At the r²SCAN level, Br trapped at a vacancy of Al in AuAl2 (space group Fm-3m) (Br next to 4 Au and 6 Al) shows a vibrational energy ħω of Br in the fixed host (lowest of three modes) of 14 meV, a vibrational energy ħω of Br in the fixed host (middle of three modes) of 14 meV and a vibrational energy ħω of Br in the fixed host (highest of three modes) of 14 meV.
At the r²SCAN level, one Br atom captured by the Zr monovacancy in cubic ZrN (zirconium mononitride) (space group Fm-3m) (Br coordinated by 6 N and 4 Zr) shows a vibrational energy ħω of Br in the fixed host (lowest of three modes) of 23 meV, a vibrational energy ħω of Br in the fixed host (middle of three modes) of 23 meV and a vibrational energy ħω of Br in the fixed host (highest of three modes) of 29 meV.